| Crystal | Case | Functional | Remark | Result |
|---|---|---|---|---|
| aqueous cleavage of the Ge-N bond of Ge(OH)3-NHGeH3 (a cluster model of germanium oxynitride) by water | associative reaction in pure water with 3 more waters included explicitly | ωB97M-V/SMD//B3LYP-D4 | this method missed its lab check | Gibbs energy of the reactant complex relative to the separated reactants (25 °C) 12.4 kJ/mol; Gibbs energy of the first transition state relative to the separated reactants (Ge-O forms and 2 H transfers, 25 °C) 54.0 kJ/mol; Gibbs energy of the intermediate relative to the separated reactants (adduct, 25 °C) -3.2 kJ/mol; Gibbs energy of the second transition state relative to the separated reactants (Ge-N breaks, 25 °C) 14.1 kJ/mol; Gibbs energy of the product complex relative to the separated reactants (25 °C) 8.8 kJ/mol |
| the aqueous cleavage of the Ge-Si bond of Ge(SiH3)(OH)2-SiH3 (a cluster model of SiGe) by water | 1 further explicit water, in pure water, direct path with no adduct | ωB97M-V/SMD//B3LYP-D4 | this method missed its lab check | Gibbs energy of the reactant complex relative to the separated reactants (25 °C) 15.4 kJ/mol; Gibbs energy of the transition state relative to the separated reactants (Ge-O forms, Ge-Si breaks and H transfer, 25 °C) 166.2 kJ/mol; Gibbs energy of the product complex relative to the separated reactants (25 °C) -10.9 kJ/mol |
| Si–P bond cleavage of the SiF3–PH2 cluster (P-doped Si model) by OH⁻ in water | 1 M etchant, 3 more waters treated explicitly, associative channel | DLPNO-CCSD(T)/CBS//B3LYP-D4 plus ωB97M-V/SMD solvation | this method missed its lab check | Gibbs energy of the reactant complex relative to the separated reactants (25 °C) 32.0 kJ/mol; Gibbs energy of the first intermediate relative to the separated reactants (adduct, 25 °C) -69.0 kJ/mol; Gibbs energy of the second transition state relative to the separated reactants (Si-P breaks, 25 °C) -16.8 kJ/mol; Gibbs energy of the second intermediate relative to the separated reactants (with the bond broken and a new group on the center, 25 °C) -35.9 kJ/mol; Gibbs energy of the product complex relative to the separated reactants (25 °C) -157.6 kJ/mol |
| wet-etch step in which water, helped by NH3, breaks the Si-Si bond of Si(OH)F-Si on an edge of a ten-atom silicon cluster terminated by H (cluster model of the (100) Si face) | 1 M etchant, 3 more waters treated explicitly, associative channel | PBE0-D3(BJ)/SMD//B3LYP-D4 | this method missed its lab check | Gibbs energy of the reactant complex relative to the separated reactants (25 °C) -7.9 kJ/mol; Gibbs energy of the first transition state relative to the separated reactants (Si-O forms and H transfer, 25 °C) 43.3 kJ/mol; Gibbs energy of the first intermediate relative to the separated reactants (adduct, 25 °C) 6.2 kJ/mol; Gibbs energy of the second transition state relative to the separated reactants (Si-Si breaks, 25 °C) 32.5 kJ/mol; Gibbs energy of the second intermediate relative to the separated reactants (with the bond broken and a new group on the center, 25 °C) 0.1 kJ/mol; Gibbs energy of the third transition state relative to the separated reactants (H transfer, 25 °C) 6.4 kJ/mol |
| Cl2-driven aqueous oxidation of Si-H in the Si(OSiH3)3-H model cluster of native silicon oxide | one-step oxidation, [etchant] = 1 M, 3 extra explicit H2O | ωB97M-V/SMD//B3LYP-D4 | this method missed its lab check | Gibbs energy of the reactant complex relative to the separated reactants (25 °C) 39.9 kJ/mol; Gibbs energy of the transition state relative to the separated reactants (Si-O forms, H-Cl forms, Si-H breaks, Cl-Cl breaks and H transfer, 25 °C) 51.7 kJ/mol; Gibbs energy of the product complex relative to the separated reactants (25 °C) -296.0 kJ/mol |
| the aqueous cleavage of the Ga-O bond of Ga(OH)F(H2O)-OGa(OH)2(H2O) (a cluster model of Ga2O3) by HCl | 3 further explicit waters, etchant at 1 mol/L, its parts already together, a path on which the metal first binds the new group | PBE0-D3(BJ)/SMD//B3LYP-D4 | this method missed its lab check; includes the metal's uptake of water; the metal may hold too few waters; forms with a further bridge, which can be much lower, were left out | Gibbs energy of the reactant complex relative to the separated reactants (25 °C) -48.1 kJ/mol; Gibbs energy of the first transition state relative to the separated reactants (Ga-Cl forms, 25 °C) -9.4 kJ/mol; Gibbs energy of the second transition state relative to the separated reactants (Ga-O breaks, 25 °C) -2.7 kJ/mol; Gibbs energy of the product complex relative to the separated reactants (25 °C) -28.6 kJ/mol |
| aqueous cleavage of the Si-O bond of Si(CH3)(OH)2-OSiH3 (a cluster model of a low-k organosilicate) by acetic acid | 1 M etchant, 3 more waters treated explicitly, associative channel | ωB97M-V/SMD//B3LYP-D4 | this method missed its lab check | Gibbs energy of the reactant complex relative to the separated reactants (25 °C) 14.1 kJ/mol; Gibbs energy of the first transition state relative to the separated reactants (Si-O forms and H transfer, 25 °C) 80.9 kJ/mol; Gibbs energy of the intermediate relative to the separated reactants (adduct, 25 °C) 79.9 kJ/mol; Gibbs energy of the second transition state relative to the separated reactants (Si-O breaks, 25 °C) 82.0 kJ/mol; Gibbs energy of the product complex relative to the separated reactants (25 °C) 45.7 kJ/mol |
| F⁻-mediated splitting of Ge(OH)3-OGe(OH)3 (GeO2 model cluster) at its Ge–O bond under aqueous conditions | 1 M etchant, 2 more waters treated explicitly, associative channel | r2SCAN-D4/SMD//B3LYP-D4 | this method missed its lab check | Gibbs energy of the reactant complex relative to the separated reactants (25 °C) -24.2 kJ/mol; Gibbs energy of the first transition state relative to the separated reactants (Ge-F forms, 25 °C) -8.2 kJ/mol; Gibbs energy of the intermediate relative to the separated reactants (adduct, 25 °C) -28.7 kJ/mol; Gibbs energy of the second transition state relative to the separated reactants (Ge-O breaks, 25 °C) 23.9 kJ/mol; Gibbs energy of the product complex relative to the separated reactants (25 °C) -28.2 kJ/mol |
| aqueous cleavage of the Si-O bond of Si(OH)3-OPO(OH)2 (a cluster model of phosphosilicate glass) by OH⁻ with N(CH3)4⁺ | microsolvated by 3 additional H2O, c(preassociated etchant) = 1 mol/L, associative path | PBE0-D3(BJ)/SMD//B3LYP-D4 | this method missed its lab check | Gibbs energy of the reactant complex relative to the separated reactants (25 °C) -105.8 kJ/mol; Gibbs energy of the first transition state relative to the separated reactants (Si-O forms and H transfer, 25 °C) -55.0 kJ/mol; Gibbs energy of the intermediate relative to the separated reactants (adduct, 25 °C) -60.7 kJ/mol; Gibbs energy of the second transition state relative to the separated reactants (Si-O breaks, 25 °C) -50.0 kJ/mol; Gibbs energy of the product complex relative to the separated reactants (25 °C) -103.8 kJ/mol |
| F⁻-mediated splitting of ScCl2(H2O)-OSc(OH)2(H2O) (Sc2O3 model cluster) at its Sc–O bond under aqueous conditions | with 3 extra explicit water molecules and 1 M etchant, route where the new group first attaches to the metal | ωB97M-V/C-PCM//B3LYP-D4 | this method missed its lab check; includes the metal's uptake of water; the metal may hold too few waters; forms with a further bridge, which can be much lower, were left out | Gibbs energy of the reactant complex relative to the separated reactants (25 °C) -137.3 kJ/mol; Gibbs energy of the first transition state relative to the separated reactants (Sc-F forms, 25 °C) -96.9 kJ/mol; Gibbs energy of the intermediate relative to the separated reactants (with the bond whole and a new group other than water on the metal, 25 °C) -179.8 kJ/mol; Gibbs energy of the second transition state relative to the separated reactants (Sc-O breaks and H transfer, 25 °C) -121.2 kJ/mol; Gibbs energy of the product complex relative to the separated reactants (25 °C) -148.7 kJ/mol |
| Mo–O bond cleavage in MoO2(OH)-OMoO2OH (a cluster model of MoO3) by HF in aqueous solution | with 2 extra explicit water molecules and 1 M etchant, route where the new group first attaches to the metal | ωB97M-V/C-PCM//B3LYP-D4 | this method missed its lab check; includes the metal's uptake of water; the metal may hold too few waters; forms with a further bridge, which can be much lower, were left out | Gibbs energy of the reactant complex relative to the separated reactants (25 °C) -12.9 kJ/mol; Gibbs energy of the first transition state relative to the separated reactants (Mo-F forms and H transfer, 25 °C) 12.1 kJ/mol; Gibbs energy of the intermediate relative to the separated reactants (with the bond whole and a new group other than water on the metal, 25 °C) -28.6 kJ/mol; Gibbs energy of the second transition state relative to the separated reactants (Mo-O breaks and H transfer, 25 °C) 5.2 kJ/mol; Gibbs energy of the product complex relative to the separated reactants (25 °C) -10.0 kJ/mol |
| reaction of H2O2 with SiF3–OSiH3 (model compound for SiO2) in water that cleaves the Si–O linkage but not the reagent's O–O bond | 1 M etchant, 3 more waters treated explicitly, associative channel | DLPNO-CCSD(T)/CBS//B3LYP-D4 plus ωB97M-V/SMD solvation | this method missed its lab check | Gibbs energy of the reactant complex relative to the separated reactants (25 °C) 34.9 kJ/mol; Gibbs energy of the first transition state relative to the separated reactants (Si-O forms, 25 °C) 45.0 kJ/mol; Gibbs energy of the first intermediate relative to the separated reactants (adduct, 25 °C) 31.9 kJ/mol; Gibbs energy of the second transition state relative to the separated reactants (H transfer, 25 °C) 48.6 kJ/mol; Gibbs energy of the second intermediate relative to the separated reactants (adduct, 25 °C) 38.7 kJ/mol; Gibbs energy of the third transition state relative to the separated reactants (Si-O forms and H transfer, 25 °C) 73.6 kJ/mol |
| the aqueous cleavage of the Sn-O bond of Sn(OH)3-OIn(OH)2(H2O) (a cluster model of an oxide of In, Ga, Zn or Sn, such as IGZO or ITO) by H2O2 (keeping its O-O bond) | 3 further explicit waters, etchant at 1 mol/L, a path on which the metal first binds the new group | r2SCAN-D4/SMD//B3LYP-D4 | this method missed its lab check; includes the metal's uptake of water; the metal may hold too few waters; forms with a further bridge, which can be much lower, were left out | Gibbs energy of the reactant complex relative to the separated reactants (25 °C) -105.6 kJ/mol; Gibbs energy of the first transition state relative to the separated reactants (Sn-O forms and H transfer, 25 °C) -84.6 kJ/mol; Gibbs energy of the intermediate relative to the separated reactants (with the bond whole and a new group other than water on the metal, 25 °C) -116.2 kJ/mol; Gibbs energy of the second transition state relative to the separated reactants (Sn-O breaks, 25 °C) -65.2 kJ/mol; Gibbs energy of the product complex relative to the separated reactants (25 °C) -81.6 kJ/mol |
| the aqueous oxidation of the Ge-S bond of GeH2(OH)-SGeH3 (a cluster model of GeS2) by H2O2 | 3 further explicit waters, etchant at 1 mol/L, multistep oxidation | PBE0-D3(BJ)/SMD//B3LYP-D4 | this method missed its lab check | Gibbs energy of the reactant complex relative to the separated reactants (25 °C) 17.5 kJ/mol; Gibbs energy of the first transition state relative to the separated reactants (S-O forms and O-O breaks, 25 °C) 129.9 kJ/mol; Gibbs energy of the first intermediate relative to the separated reactants (with the bond whole after the oxidant has split, 25 °C) -63.3 kJ/mol; Gibbs energy of the second transition state relative to the separated reactants (2 H transfers, 25 °C) -56.3 kJ/mol |
| rupture of the Si–O linkage of Si(OH)3-OH by H3PO4 acting together with H3O⁺ in water | microsolvated by 3 additional H2O, c(preassociated etchant) = 1 mol/L, associative path | LC-ωPBE-D3(BJ)/SMD//B3LYP-D4 | this method missed its lab check | Gibbs energy of the reactant complex relative to the separated reactants (25 °C) 23.8 kJ/mol; Gibbs energy of the first transition state relative to the separated reactants (Si-O forms, 25 °C) 50.0 kJ/mol; Gibbs energy of the intermediate relative to the separated reactants (adduct, 25 °C) 34.4 kJ/mol; Gibbs energy of the second transition state relative to the separated reactants (Si-O breaks, 25 °C) 58.3 kJ/mol; Gibbs energy of the product complex relative to the separated reactants (25 °C) 22.7 kJ/mol |
| the aqueous cleavage of the Si-O bond of Si-OH at a corner of the cube Si8O12, whose other corners bear H (a cluster model of SiO2) by HF2⁻ | 3 further explicit waters, etchant at 1 mol/L, associative path | ωB97M-V/C-PCM//B3LYP-D4 | this method missed its lab check | Gibbs energy of the reactant complex relative to the separated reactants (25 °C) 25.0 kJ/mol; Gibbs energy of the first transition state relative to the separated reactants (Si-F forms, 25 °C) 54.6 kJ/mol; Gibbs energy of the first intermediate relative to the separated reactants (adduct, 25 °C) 40.4 kJ/mol; Gibbs energy of the second transition state relative to the separated reactants (2 H transfers, 25 °C) 66.3 kJ/mol; Gibbs energy of the second intermediate relative to the separated reactants (adduct, 25 °C) 50.1 kJ/mol; Gibbs energy of the third transition state relative to the separated reactants (Si-O breaks, 25 °C) 59.3 kJ/mol |
| OH⁻-mediated aqueous cleavage of the Si-O bond, deposited-SiO2 cluster model Si(OH)3-OC(O)CH3 | 1 M etchant, 3 more waters treated explicitly, associative channel | r2SCAN-D4/SMD//B3LYP-D4 | this method missed its lab check | Gibbs energy of the reactant complex relative to the separated reactants (25 °C) -27.1 kJ/mol; Gibbs energy of the first transition state relative to the separated reactants (Si-O forms and 2 H transfers, 25 °C) 22.6 kJ/mol; Gibbs energy of the intermediate relative to the separated reactants (adduct, 25 °C) -31.0 kJ/mol; Gibbs energy of the second transition state relative to the separated reactants (Si-O breaks, 25 °C) -26.1 kJ/mol; Gibbs energy of the product complex relative to the separated reactants (25 °C) -74.7 kJ/mol |
| cleavage of the Si-H bond of SiH(GeH3)2-H (a cluster model of SiGe) by OH⁻ with N(CH3)4⁺ in aqueous solution | microsolvated by 3 additional H2O, c(preassociated etchant) = 1 mol/L, associative path | r2SCAN-D4/SMD//B3LYP-D4 | this method missed its lab check | Gibbs energy of the reactant complex relative to the separated reactants (25 °C) 27.4 kJ/mol; Gibbs energy of the first transition state relative to the separated reactants (Si-O forms, 25 °C) 48.9 kJ/mol; Gibbs energy of the first intermediate relative to the separated reactants (adduct, 25 °C) 23.5 kJ/mol; Gibbs energy of the second intermediate relative to the separated reactants (with the bond broken and a new group on the center, 25 °C) 46.2 kJ/mol; Gibbs energy of the product complex relative to the separated reactants (25 °C) -60.7 kJ/mol |
| Si-O bond breaking by F⁻ in the water-solvated Si(CH3)(OH)2-OSiH3 cluster model of a low-dielectric-constant organosilicate | 1 M etchant, 2 more waters treated explicitly, associative channel | DLPNO-CCSD(T)/CBS//B3LYP-D4 plus ωB97M-V/SMD solvation | this method missed its lab check | Gibbs energy of the reactant complex relative to the separated reactants (25 °C) 6.1 kJ/mol; Gibbs energy of the first transition state relative to the separated reactants (Si-F forms, 25 °C) 43.2 kJ/mol; Gibbs energy of the intermediate relative to the separated reactants (adduct, 25 °C) 25.1 kJ/mol; Gibbs energy of the second transition state relative to the separated reactants (Si-O breaks, 25 °C) 48.5 kJ/mol; Gibbs energy of the product complex relative to the separated reactants (25 °C) 16.4 kJ/mol |
| aqueous reaction Hf(OSiH3)2(OH)-OSiH3 + H3PO4 (Hf–O cleavage, Hf silicate cluster model) | with 3 extra explicit water molecules and 1 M etchant, route where the new group first attaches to the metal | r2SCAN-D4/SMD//B3LYP-D4 | this method missed its lab check; includes the metal's uptake of water; the metal may hold too few waters; forms with a further bridge, which can be much lower, were left out | Gibbs energy of the reactant complex relative to the separated reactants (25 °C) -62.5 kJ/mol; Gibbs energy of the first transition state relative to the separated reactants (Hf-O forms, 25 °C) -20.5 kJ/mol; Gibbs energy of the first intermediate relative to the separated reactants (with the bond whole and a new group other than water on the metal, 25 °C) -85.4 kJ/mol; Gibbs energy of the second transition state relative to the separated reactants (2 H transfers, 25 °C) -66.6 kJ/mol; Gibbs energy of the second intermediate relative to the separated reactants (with the bond whole and a new group other than water on the metal, 25 °C) -68.7 kJ/mol; Gibbs energy of the third transition state relative to the separated reactants (Hf-O breaks, 25 °C) -29.3 kJ/mol |
| Si-Si bond-breaking attack of NH2O⁻(aq) on the SiH(OH)2-SiH3 cluster model of silicon | 1 M etchant, 3 more waters treated explicitly, associative channel | DLPNO-CCSD(T)/CBS//B3LYP-D4 plus ωB97M-V/SMD solvation | this method missed its lab check | Gibbs energy of the reactant complex relative to the separated reactants (25 °C) -27.9 kJ/mol; Gibbs energy of the first transition state relative to the separated reactants (Si-O forms, 25 °C) 9.2 kJ/mol; Gibbs energy of the first intermediate relative to the separated reactants (adduct, 25 °C) -6.3 kJ/mol; Gibbs energy of the second transition state relative to the separated reactants (Si-Si breaks, 25 °C) 9.9 kJ/mol; Gibbs energy of the second intermediate relative to the separated reactants (with the bond broken and a new group on the center, 25 °C) -11.6 kJ/mol; Gibbs energy of the third transition state relative to the separated reactants (H transfer, 25 °C) -11.9 kJ/mol |
| the aqueous oxidation of the Si-Si bond of SiH(SiH3)(OH)-SiH3 (a cluster model of silicon) by H2O2 with HF | 3 further explicit waters, etchant at 1 mol/L, its parts already together, one-step oxidation | DLPNO-CCSD(T)/CBS//B3LYP-D4 plus ωB97M-V/SMD solvation | this method missed its lab check | Gibbs energy of the reactant complex relative to the separated reactants (25 °C) 21.6 kJ/mol; Gibbs energy of the transition state relative to the separated reactants (2 Si-O bonds form, Si-Si breaks, O-O breaks and 3 H transfers, 25 °C) 98.4 kJ/mol; Gibbs energy of the product complex relative to the separated reactants (25 °C) -518.0 kJ/mol |
| Si-O bond-breaking reaction in wet etching of As-doped oxide (modeled as a Si(OH)3-OAs(OH)2 cluster) by aqueous H2F3⁻ | 1 M etchant, 3 more waters treated explicitly, associative channel | r2SCAN-D4/SMD//B3LYP-D4 | this method missed its lab check | Gibbs energy of the reactant complex relative to the separated reactants (25 °C) -8.5 kJ/mol; Gibbs energy of the first transition state relative to the separated reactants (Si-F forms and H transfer, 25 °C) 40.5 kJ/mol; Gibbs energy of the first intermediate relative to the separated reactants (adduct, 25 °C) 14.1 kJ/mol; Gibbs energy of the second transition state relative to the separated reactants (H transfer, 25 °C) 18.5 kJ/mol; Gibbs energy of the second intermediate relative to the separated reactants (adduct, 25 °C) 13.1 kJ/mol; Gibbs energy of the product complex relative to the separated reactants (25 °C) -14.6 kJ/mol |
| the aqueous cleavage of the Si-Ge bond of SiH(GeH3)2-GeH3 (a cluster model of SiGe) by water (helped by NH3) | 3 further explicit waters, etchant at 1 mol/L, direct path with no adduct | LC-ωPBE-D3(BJ)/SMD//B3LYP-D4 | this method missed its lab check | Gibbs energy of the reactant complex relative to the separated reactants (25 °C) 27.2 kJ/mol; Gibbs energy of the first transition state relative to the separated reactants (Si-O forms, Si-Ge breaks and H transfer, 25 °C) 83.2 kJ/mol; Gibbs energy of the intermediate relative to the separated reactants (with the bond broken and a new group on the center, 25 °C) 73.3 kJ/mol; Gibbs energy of the second transition state relative to the separated reactants (H transfer, 25 °C) 78.7 kJ/mol; Gibbs energy of the product complex relative to the separated reactants (25 °C) -18.8 kJ/mol |